We ran r²SCAN on VRuPd2 [P4/mmm] and found that its ΔEf is -0.20 eV/atom.
When K4MnO3I2 [#12] (transition: Néel) is calculated with r2SCAN linear response, the θCW (linear response) is -541 K, the width of the magnon spectrum calculated by linear response is 118 meV and the magnon velocity from linear response is 42.9 km s⁻¹.